Computed values

We ran HSE06 on a (100)-oriented K2CaSn2S4 surface [C2/m, monoclinic] (13.0 Å thick film) and found that its mean nearest-neighbour distance is 2.703 angstrom, its vertical distance between the film's topmost and bottommost nuclei is 12.25 angstrom and its shortest interatomic contact is 2.484 angstrom.

We ran PBEsol on a slab cut parallel to the (11-20) plane of SrSn2Ge2 (ca. 10 Å thick, in the ordered crystal's own setting, outermost Sn sites occupied by Al) and found that its mean nearest-neighbour distance is 2.698 angstrom, its z_max − z_min of the atomic positions is 7.111 angstrom and its nearest-neighbor distance between a substituted site and the rest of the film is 2.506 angstrom.

We ran r2SCAN on a (100)-oriented Pd3InSn surface [C2/m, monoclinic] (4.9 Å thick film) and found that its mean nearest-neighbour distance is 2.678 angstrom, its vertical distance between the film's topmost and bottommost nuclei is 3.496 angstrom and its shortest interatomic contact is 2.658 angstrom.

When a (100)-oriented BaSnNb2O8 surface [C2/m, monoclinic] (4.5 Å thick film) is calculated with HSE06, the mean nearest-neighbour distance is 1.891 angstrom, the vertical distance between the film's topmost and bottommost nuclei is 2.240 angstrom and the shortest interatomic contact is 1.720 angstrom.

We ran HSE06 on a (110)-oriented gallium vanadate surface [Cmcm, orthorhombic] (13.8 Å thick film) and found that its mean nearest-neighbour distance is 1.716 angstrom, its vertical distance between the film's topmost and bottommost nuclei is 12.36 angstrom and its shortest interatomic contact is 1.599 angstrom.

We ran HSE06 on a (010)-oriented Cs2PdS2 surface [Immm, orthorhombic] (7.4 Å thick film) and found that its mean nearest-neighbour distance is 2.713 angstrom, its vertical distance between the film's topmost and bottommost nuclei is 5.797 angstrom and its shortest interatomic contact is 2.385 angstrom.

We ran HSE06 on a (100)-oriented BaCaCdSb2 surface [Cmc21, orthorhombic] (9.4 Å thick film) and found that its mean nearest-neighbour distance is 3.009 angstrom, its vertical distance between the film's topmost and bottommost nuclei is 7.482 angstrom and its shortest interatomic contact is 2.798 angstrom.

We ran HSE06 on a (010)-oriented BaMg2S3 surface [Immm, orthorhombic] (12.9 Å thick film) and found that its mean nearest-neighbour distance is 2.590 angstrom, its vertical distance between the film's topmost and bottommost nuclei is 10.69 angstrom and its shortest interatomic contact is 2.421 angstrom.